DFT results

r2SCAN+rVV10 run on short-circuited Re(0001)/Pca2_1-Hf₀.₅Zr₀.₅O₂(001)/Re(0001) heterostructure, 8 cation planes thick, ordered alloy, hcp Re strained to fit the film, abrupt single-domain model, polarization counted from cubic fluorite, at the interface that the polarization points away from (remark: not checked against measurements; the electrode is strained by up to 5.5%) finished: areal density of contacts from the film's O to the electrode's Re = 22.7 per nm², shortest length of contacts from the film's O to the electrode's Re = 2.07 Å, mean length of contacts from the film's O to the electrode's Re = 2.16 Å, areal density of contacts from the film's Hf to the electrode's Re = 15.1 per nm², shortest length of contacts from the film's Hf to the electrode's Re = 3.01 Å, mean length of contacts from the film's Hf to the electrode's Re = 3.35 Å